First-principles data

- ErZnAsO (space group P4/nmm), (101) surface, ending in Er over ZnO, from the bulk band edges: DFT-HSE06 (remark: 4f levels left out) ionization energy 3.34 eV
- C8H12Li2N2O13 (space group P21/m), (10-1) surface, ending in LiO2 over H6O2, from the bulk band edges: DFT-HSE06 ionization energy 8.15 eV
- cubic F6 Mo1 Sc1(110) (space group #225), half a plane of F termination above ScMoF2, from the bulk band edges: r²SCAN+U ionization energy 8.12 eV
- tetragonal Ag1 B1 S2(103) (space group #122), Ag termination above S, from the bulk band edges: DFT-HSE06 ionization energy 6.10 eV